Calculated properties

According to r2SCAN+rVV10, a surface Ga atom (bonded to 4 O, and to F of the adsorbate; 1.7 Å below the adsorbate-free surface's top heavy atom) beside intact adsorbed XeF2 on bare, unpassivated amorphous InGaZnO₄ (at a coverage of 0.86/nm²) (remark: one small patch, and a learned potential made the glass; at best metastable, as a reacted form is lower) has a shortest Ga–O bond length of 1.83 angstrom, a largest bond length d(Ga–O) of 2.01 angstrom and a r(Ga_surf–F_ads) of 2.13 angstrom.